DFT results

formula; space group; method; volume [Å³ per atom]
CaCu8Zn3; #156; r²SCAN; 13.8
ScPt2Ga7; #139; r²SCAN; 17.3
Sc5Rh2Al4; #55; r²SCAN; 18.6
Zr2CoNi; #11; r²SCAN; 16.4
TbTeI; Pmmn; r2SCAN+rVV10; 38.2
BaCoAm2S5; #140; r²SCAN; 22.5
Rb4La3AcTe8; R-3m; r2SCAN+rVV10; 41.1
NbMoFe4; #216; r²SCAN; 13.3
CrSbO4; Cmmm; r2SCAN+U; 10.8
Ce2Rh6H; Fm-3m; r²SCAN; 14.8
Ca2Ag7Zn; #115; r²SCAN; 21.3
Y2MnCo3; #194; r²SCAN; 16.4
PtInTeO6; #102; r²SCAN; 12.2
IrInGa; #62; r²SCAN; 17.1
LaGaO2S; #99; r²SCAN; 16.9
RbBe2InCl6; C2/c; r2SCAN+rVV10; 27.7
LaSc(BO3)2; #148; r²SCAN; 11.8
Li3Ag2NpS6; C2/m; r²SCAN; 18.6
Na14Mg2O9; #147; r²SCAN; 13.8
SrMg2In6; #71; r²SCAN; 27.6
Na2PtH2F8; #12; r²SCAN; 11.4
YMg2Sb2; #164; r2SCAN+rVV10; 26.8
Y2Ir12P7; #147; r²SCAN; 14.8
Co3Sn4; #166; r²SCAN; 18.4
Sc2HfZnN; P4/mmm; r²SCAN; 16.7
Ac2AgSbO6; #12; r²SCAN; 15.2
MgFeRh2; P4/mmm; r²SCAN; 13.9
BaCuCo2Cl8; #2; r2SCAN+U+rVV10; 23.4
TiAg3Zn12; #123; r²SCAN; 14.8
Na2MgPuS4; #10; r²SCAN; 21.5
RbGaAl2Br8; R-3; r2SCAN+rVV10; 32.6
Na2Pd3Si; #166; r²SCAN; 16.8